trigonal Sn₄Ge₇Si (space group No. 156)
functional: optB88-vdW
density of electronic states g(E) within roughly 0.4 eV on either side of the Fermi level: 0.136 states/eV per atom

rhombohedral LiTi₈O₁₃ (space group No. 148), at a pressure of 8 GPa
functional: GFN1-xTB (tight binding)
density of electronic states g(E) within roughly 0.4 eV on either side of the Fermi level: 0.915 states/eV per atom

orthorhombic dicobalt germanide (space group No. 62)
functional: PBE
density of electronic states g(E) within roughly 0.4 eV on either side of the Fermi level: 1.018 states/eV per atom
near-EF spin polarization: -30.12 %
maximum local spin moment: 0.782 μ_B

hexagonal HfZr₂N₃ (space group No. 194)
functional: PBE
density of electronic states g(E) within roughly 0.4 eV on either side of the Fermi level: 0.261 states/eV per atom